First-principles data

With r2SCAN, we obtain for a (110) thin film of YPd₂Sn (about 7 Å thick, with Ni for the outermost Pd) a calculated band gap of 0.00 eV.

With r2SCAN, we obtain for BiSO₃F (P2₁/m) a calculated band gap of 3.84 eV.